{"compound": "monoclinic SnPbS2", "space_group": "C2/m, monoclinic", "system": "neutral Sn vacancy defect (Vac_Sn) (site 3 of 3), 48-atom cell, from the pure elements", "method": "SCAN", "remark": "doubtful: it includes the strain energy of another functional's geometry", "defect formation enthalpy ΔHf [eV]": 0.57}
{"compound": "trigonal BiSnIn", "space_group": "P3m1, trigonal", "system": "neutral Sn-on-Bi antisite defect (Sn_Bi), 27-atom cell, from the pure elements", "method": "PBEsol", "defect formation enthalpy ΔHf [eV]": -0.09}
{"compound": "rhombohedral Ga6PdPtBa2", "space_group": "R-3m, rhombohedral", "system": "neutral Pd vacancy defect (Vac_Pd), 40-atom cell, from the pure elements", "method": "r2SCAN", "defect formation enthalpy ΔHf [eV]": 1.78}
{"compound": "SnGe4Si", "space_group": "Pm", "system": "neutral Si-on-Ge antisite (site 2 of 8), 24-atom cell, from the pure elements", "method": "LDA", "remark": "doubtful: it includes the strain energy of another functional's geometry", "defect formation enthalpy ΔHf [eV]": 0.08}
{"compound": "hexagonal PdTe", "system": "neutral Te-on-Pd antisite defect (Te_Pd), 32-atom cell, Te-rich", "method": "optB88-vdW", "remark": "doubtful: it includes the strain energy of another functional's geometry", "defect formation enthalpy ΔHf [eV]": 1.95}
{"compound": "trigonal Tl9Pd13", "space_group": "P-3m1, trigonal", "system": "neutral Pd vacancy defect (Vac_Pd) (site 4 of 4), 44-atom cell, Tl-rich", "method": "r²SCAN+SOC", "remark": "doubtful: it includes the strain energy of another functional's geometry", "defect formation enthalpy ΔHf [eV]": 0.02}
{"compound": "Mo3Ta2S10", "system": "neutral S vacancy defect (Vac_S) (site 1 of 5) in a sheet, 30-atom cell, from the pure elements", "method": "r²SCAN+D3(BJ)-ATM", "defect formation enthalpy ΔHf [eV]": 3.09}
{"compound": "tetragonal GaTa5Si2", "space_group": "I4/mcm, tetragonal", "system": "neutral Ga vacancy defect (Vac_Ga), 32-atom cell, from the pure elements", "method": "optB88-vdW", "remark": "doubtful: it includes the strain energy of another functional's geometry", "defect formation enthalpy ΔHf [eV]": 3.83}
{"compound": "monoclinic ordered Cd0.5Hg0.375Zn0.125S", "space_group": "Pm, monoclinic", "system": "neutral Hg-on-Cd antisite defect (Hg_Cd) (site 3 of 4), 32-atom cell, from the pure elements", "method": "BEEF-vdW", "remark": "doubtful: it includes the strain energy of another functional's geometry", "defect formation enthalpy ΔHf [eV]": 1.32}
{"compound": "monoclinic Ni2Pt3Ti5Ge5", "space_group": "C2, monoclinic", "system": "neutral Ti vacancy defect (Vac_Ti) (site 3 of 3), 30-atom cell, from the pure elements", "method": "SG4", "remark": "doubtful: it includes the strain energy of another functional's geometry", "defect formation enthalpy ΔHf [eV]": 4.35}
{"compound": "monoclinic Cu2Sc5", "space_group": "C2/c, monoclinic", "system": "neutral Cu self-interstitial (Cu_i), 28-atom cell, Cu-rich", "method": "HSE06", "remark": "doubtful: it includes the strain energy of another functional's geometry", "defect formation enthalpy ΔHf [eV]": 0.17}
{"compound": "Y2RuCoSi2", "space_group": "P-4m2", "system": "neutral H interstitial, 24-atom cell, from the pure elements", "method": "PET-OMat-S (machine-learned potential)", "defect formation enthalpy ΔHf [eV]": -0.70}
{"compound": "KAlS2", "space_group": "C2", "system": "neutral K vacancy, 32-atom cell, from the pure elements", "method": "r²SCAN+rVV10", "defect formation enthalpy ΔHf [eV]": 4.22}
{"compound": "monoclinic RhFeS4", "space_group": "P2_1/c, monoclinic", "system": "neutral S-on-Rh antisite defect (S_Rh), 24-atom cell, from the pure elements", "method": "MS-PBEl", "remark": "doubtful: it includes the strain energy of another functional's geometry", "defect formation enthalpy ΔHf [eV]": 5.17}
{"compound": "M-carbon (C)", "system": "neutral single vacancy (Vac_C) (site 3 of 4), 32-atom cell, from the pure elements", "method": "PBEsol+D3", "remark": "doubtful: it includes the strain energy of another functional's geometry", "defect formation enthalpy ΔHf [eV]": 6.09}
{"compound": "monoclinic ordered Mg0.375Zn0.625Se0.5Te0.5", "space_group": "Pm, monoclinic", "system": "neutral Te vacancy defect (Vac_Te) (site 1 of 4), 32-atom cell, from the pure elements", "method": "PET-OMAD-S (machine-learned potential)", "defect formation enthalpy ΔHf [eV]": 2.80}
{"compound": "VSe2H", "system": "neutral H vacancy defect (Va_H) in a sheet, 48-atom cell, from the pure elements", "method": "PBEsol", "defect formation enthalpy ΔHf [eV]": 0.26}
{"compound": "HfRhGe", "space_group": "P31m", "system": "neutral Ge-on-Hf antisite, 27-atom cell, from the pure elements", "method": "r2SCAN", "defect formation enthalpy ΔHf [eV]": 2.96}
{"compound": "rhombohedral Sc8C3Se3O", "space_group": "R-3m, rhombohedral", "system": "neutral N interstitial (N_i), 30-atom cell, from the pure elements", "method": "SevenNet-l3i5 (machine-learned potential)", "defect formation enthalpy ΔHf [eV]": -2.88}
{"compound": "cubic CrV6Ge", "space_group": "Pm-3, cubic", "system": "neutral Ge-on-Cr antisite defect (Ge_Cr), 32-atom cell, from the pure elements", "method": "PBEsol", "defect formation enthalpy ΔHf [eV]": -1.71}
{"compound": "Po2Bi2Se", "space_group": "R-3m", "system": "neutral Se-on-Bi antisite, 35-atom cell, from the pure elements", "method": "vdW-DF-cx", "remark": "doubtful: it includes the strain energy of another functional's geometry", "defect formation enthalpy ΔHf [eV]": 1.25}
{"compound": "Pd8Si2P", "space_group": "P-1", "system": "neutral Si vacancy, 33-atom cell, from the pure elements", "method": "r2SCAN", "defect formation enthalpy ΔHf [eV]": 2.69}
{"compound": "InGa2Al3P6", "space_group": "P3m1", "system": "neutral Al vacancy (site 3 of 3), 48-atom cell, from the pure elements", "method": "vdW-DF3-opt2", "defect formation enthalpy ΔHf [eV]": 4.46}
{"compound": "monoclinic Ge2BiSb3Te8", "space_group": "Cm, monoclinic", "system": "neutral Sb self-interstitial (Sb_i), 42-atom cell, from the pure elements", "method": "r²SCAN+rVV10", "defect formation enthalpy ΔHf [eV]": 2.33}